{"formula": "amorphous SiO2 with 4.1 OH per 100 Å² of surface", "case": "Mo(CO)6 adsorbed on a full inhibitor layer of butanoic acid (bound by nPrCOOH + OH* → C4H7O2* + H2O; 3.4 per nm²), supercell area of 1.45 nm²", "xc": "transition-state theory on HSE06-D3(BJ)//r²SCAN+rVV10", "remark": "not checked against measurements; one patch of a glass that a learned potential made; the slab has a lower form; with estimated vibrations", "Arrhenius activation energy of molecular desorption (250 °C) [eV]": 0.47, "log10 of the rate constant of molecular desorption in s⁻¹ (150 °C)": 10.8, "log10 of the rate constant of molecular desorption in s⁻¹ (250 °C)": 11.9, "log10 of the rate constant of molecular desorption in s⁻¹ (350 °C)": 12.6}
{"formula": "amorphous Al2O3 with 7.2 OH per nm²", "case": "methanesulfonic acid adsorbed, 1.11 nm² cell", "xc": "transition-state theory on ωB97M-V//r²SCAN+rVV10", "remark": "not checked against measurements; one patch of a glass that a learned potential made; the slab has a lower form", "Arrhenius activation energy of molecular desorption (250 °C) [eV]": 1.37, "log10 of the rate constant of molecular desorption in s⁻¹ (150 °C)": 2.1, "log10 of the rate constant of molecular desorption in s⁻¹ (250 °C)": 5.3, "log10 of the rate constant of molecular desorption in s⁻¹ (350 °C)": 7.4, "log10 of the rate constant of molecular desorption in s⁻¹ (450 °C)": 8.9}